compound; case; functional; remark; common logarithm of the net per-site reaction rate in s⁻¹ at 150 °C, competition from other reactions ignored; common logarithm of the net per-site reaction rate in s⁻¹ at 250 °C, competition from other reactions ignored; common logarithm of the net per-site reaction rate in s⁻¹ at 350 °C, competition from other reactions ignored
OH-covered m-HfO₂(1̄11) (terminal hydroxyls: 2.3 nm⁻², bridging hydroxyls: 2.3 nm⁻²); "reaction O-H* + HfCl4 → O-HfCl3* + HCl at a full inhibitor layer of aniline (bound by aniline + OH* → C6H6N* + H2O; 4.6 per nm²), less one molecule per cell,, 1.31 nm² cell, gas at 10 Pa"; transition-state theory on HSE06-D3(BJ)//r²SCAN+rVV10; "not checked against measurements; with estimated vibrations"; -2.0; -1.9; -1.8